Within PBEsol, Mg_i in zinc blende BP (charge +2) (remark: from a small supercell, whose images affect the defect strongly) is found to have an on-site IFC of Mg (isotropic) of 20.9 eV/Å².
Within HSE06, Mg_Si in zinc blende GeSi (ordered model, charge -2) is found to have an on-site IFC of Mg (isotropic) of 8.6 eV/Å².